Relaxed structures from a DFT study of the reaction O-H* + O-Cu(acac)* → (O)2Cu* + Hacac (later ligand exchange; following O-H* + Cu(acac)2 → O-Cu(acac)* + Hacac; the grafted Cu is bonded to one O and one OH of the surface) on amorphous SiO2 with 4.1 OH per nm²

They can include metastable forms and reference structures, such as a clean host or a free molecule. Learned potentials proposed many of the starting structures, and made any amorphous part.

A slab (CuH10O60Si29, net moment 1 μB), relaxed in r2SCAN+rVV10 with the first 34 atoms held:
100
Lattice="12.0481 0 0 -0.1842 12.0409 0 0 0 27.5" pbc="T T F"
H 6.495 8.504 6
H 1.397 2.37 6.221
H 5.891 4.253 6.189
H 11.44 11.547 6.236
O 0.269 11.59 6.618
O 0.771 2.226 6.933
O 8.161 3.645 7.092
H 10.634 4.226 7.212
Si 6.606 3.958 7.436
Si 6.571 8.685 7.449
Si 0.771 0.764 7.654
O 7.192 10.182 7.744
H 2.94 4.14 7.884
Si 9.444 3.98 8.027
O 5.941 2.668 8.148
O 7.549 7.546 8.092
O 5.076 8.57 8.086
O 2.237 0.405 8.21
O 6.488 5.182 8.481
O 9.145 0.083 8.704
O 11.695 0.874 8.784
O 9.067 5.368 8.81
O 3.884 10.753 8.875
O 9.703 2.679 8.951
Si 7.654 6.183 8.968
Si 7.948 10.878 9
Si 3.326 0.06 9.346
Si 10.2 1.178 9.301
Si 4.285 9.267 9.312
O 8.806 9.659 9.647
O 2.968 8.441 9.835
O 6.863 11.426 10.101
O 5.329 9.28 10.562
O 2.308 11.819 10.685
Si 3.013 4.292 9.331
O 3.012 5.887 9.476
O 4.473 1.166 9.665
Si 5.366 2.52 9.668
O 4.384 3.75 9.986
O 1.814 3.56 10.145
O 7.313 6.397 10.539
Si 2.842 7.023 10.581
O 6.537 2.665 10.796
O 10.386 1.097 10.896
Si 9.183 9.475 11.222
O 1.4 6.782 11.279
O 10.681 9.945 11.525
O 11.743 3.281 11.559
O 4.116 7.054 11.599
Si 1.31 3.295 11.665
O 8.983 7.957 11.702
Si 7.119 11.525 11.713
O 9.079 3.205 11.77
O 8.027 0.893 11.91
Si 10.473 2.359 11.908
Si 4.954 8.419 11.919
Si 7.641 2.449 11.964
Si 7.638 7.091 11.95
Si 1.994 0.258 12.136
O 8.168 10.372 12.109
O 1.927 1.889 12.229
O 0.332 11.72 12.326
O 6.404 8.013 12.472
O 1.723 4.553 12.626
Si 1.174 6.09 12.739
Si 11.482 10.485 12.816
O 5.909 11.491 12.801
O 4.031 9.301 12.899
O 7.905 6.105 13.206
O 11.705 6.114 13.307
O 2.71 11.597 13.287
O 10.735 1.792 13.397
O 0.278 9.231 13.374
O 7.18 2.724 13.49
O 1.997 7.105 13.719
O 10.512 11.15 13.944
Si 3.358 10.282 13.997
Si 10.325 0.618 14.434
Si 1.186 8.35 14.406
Si 5.92 11.457 14.461
O 8.724 0.684 14.585
Si 8.195 6.703 14.702
O 9.722 7.205 14.749
Si 7.587 1.856 14.839
Si 11.164 6.447 14.839
O 2.302 9.426 14.903
H 7.958 10.746 14.909
O 7.059 10.403 14.975
O 4.518 10.843 14.96
O 6.29 0.895 15.102
H 7.082 8.689 15.084
O 7.125 7.729 15.267
O 0.164 7.591 15.426
O 10.982 5.085 15.663
Cu 9.489 4.059 15.79
H 7.293 4.877 15.801
O 8.101 5.408 15.75
O 10.969 0.965 15.878
H 11.921 1.022 15.981
O 8.114 2.838 15.969
